Calculated properties

Compound	System	Theory	Remark	Initial-state O 1s core-level shift (CLS) from the mean O binding energy in the defect-free film [eV]	Initial-state contribution to the O 1s binding energy shift, referenced to the same atom with no defect present [eV]
amorphous InGaZnO4 quenched at 3 K/ps	O atom (neighbours Ga at 1.91 Å (which has 5 O), Ga at 1.92 Å (5 O), Zn at 1.94 Å (4 O); 2.79 Å from the defect) at an O vacancy holding one H (charge +1; as H on metal; the missing O was bonded to 1 Ga and 3 Zn; nearest metals Ga at 1.8 Å, Zn at 1.9 Å, Zn at 2.9 Å, Zn at 3.1 Å and Ga at 3.3 Å)	r²SCAN	not checked against measurements; a learned potential made the glass; includes a lasting rearrangement of the glass; without the cell's charged background, about 0.2 eV higher per unit of positive charge; with the core hole its sign may differ	0.32	0.28